DFT results

AlPdMg₂(0001) (space group P6₃/mmc), 17.2 Å film
functional: EAM (force field)
surface energy: 0.45 J/m2

SnGa₂In (space group P4/nmm)
functional: DFT (LDA)
remark: doubtful
density of states within about 0.2 eV of the Fermi level: 0.513 states/eV per atom

BiMg₂N (space group R-3m)
functional: DFT-r2SCAN
lattice constant a: 3.305 Å
lattice constant c: 22.22 Å
density: 6.438 g/cm³
mean distance to the nearest neighbour: 2.441 Å
shortest distance between two atoms: 2.153 Å

LaAuAs, (11-20) film, about 9 Å thick (on the ordered crystal's own axes), with Ni for the outermost Au
functional: WC
work function: 2.84 eV

ScNi2Ga (space group Fm-3m), Ti substituting for Sc, 1 in 8
functional: DFT-r2SCAN
lattice constant a: 5.969 Å
mean distance from the doped site to its 8 nearest neighbours: 2.495 Å
change in volume per atom: -0.913 %

ordered In₀.₂₅Ga₀.₇₅(100) (space group I4/mmm), 10.2 Å film
functional: optB88-vdW
work function: 4.08 eV

Au₃MgBa₂Ge₄ (space group P-4m2), silicon replacing germanium (site 1 of 3), 1 in 16
functional: DFT-r2SCAN
lattice constant a: 4.569 Å
lattice constant c: 11.01 Å
mean distance from the doped site to its 4 nearest neighbours: 2.561 Å
change in volume per atom: -0.314 %

SrBaNa₂B₂O₆ (space group Cm)
functional: B1WC
computed band gap: 5.24 eV

wurtzite indium bismuthide, tin replacing bismuth, 1 in 18
functional: DFT-r2SCAN
substitution energy: 0.34 eV

InZnAg (space group P3m1), neutral indium-on-zinc antisite, 27-atom cell, from the pure elements
functional: DFT-HSE06
remark: doubtful: it includes the strain energy of another functional's geometry
formation energy: 0.04 eV

InGa2Al2P5 (space group I-4m2), (100) surface, 3.9 Å film
functional: DFT-PBEsol
electron affinity: 3.82 eV

Cu₂AgRu (space group P3m1)
functional: DFT-HSE06
remark: doubtful: it includes the strain energy of another functional's geometry
formation energy: 0.28 eV/atom

K2FeC4O4 (space group Fddd), Rh substituting for Fe, 1 in 4
functional: DFT-HSE06
remark: doubtful: it includes the strain energy of another functional's geometry
substitution energy: 1.56 eV

PbO2 (space group Pnnm), (100) surface, 12.5 Å film
functional: SCAN+rVV10
ionization energy: 7.96 eV

TaWS3Se (space group Cm), sheet, 2 layers
functional: HSEsol
density of states within about 0.2 eV of the Fermi level: 0.318 states/eV per atom

Bi3Sb2Te2 (space group C2/m), (100) surface, 21.6 Å film
functional: DFT-PBEsol
density of states within about 0.2 eV of the Fermi level: 0.332 states/eV per atom

BaScAuS3 (space group Cmcm), neutral S interstitial, 36-atom cell, from the pure elements
functional: DFT-PBEsol
formation energy: 1.17 eV

Cu₅Mo (space group P2/m)
functional: optPBE-vdW
reflectance at 589 nm: 52.09 %
refractive index at 589 nm: 3.584
extinction coefficient at 589 nm: 2.986
refractive index at 193 nm: 1.456
extinction coefficient at 193 nm: 1.926

Cu₄Ti₃Si₄ (space group Immm)
functional: DFT-PBEsol
density of states within about 0.4 eV of the Fermi level: 0.566 states/eV per atom

Cu₂Yb (space group P6₃/mmc), neutral copper vacancy (site 1 of 2), 36-atom cell, Yb-rich
functional: DFT-PBEsol
formation energy: 1.02 eV

ZnCa₂NAs (space group P4/mmm), tin replacing arsenic, 1 in 6
functional: DFT-HSE06
density of states within about 0.4 eV of the Fermi level: 0.112 states/eV per atom

SrTeF₆ (space group C2/m)
functional: DFT-PBEsol
shortest distance between two atoms: 2.079 Å

AlNiPdHf (space group P6₃mc), gold replacing nickel, 1 in 8
functional: DFT-r2SCAN
density of states within about 0.4 eV of the Fermi level: 0.474 states/eV per atom

ordered YAs₀.₇₅Sb₀.₂₅ (space group Cmmm), tellurium replacing arsenic (site 1 of 2), 1 in 12
functional: DFT-r2SCAN
lattice constant a: 8.410 Å
lattice constant b: 11.90 Å
lattice constant c: 4.203 Å
mean distance from the doped site to its 6 nearest neighbours: 3.036 Å
change in volume per atom: 1.181 %